DFT results

With r²SCAN, we obtain for Sc2RhIrGa4 (Amm2) a resistivity times mean free path along worst axis of 14.2 ×10⁻¹⁶ Ω m².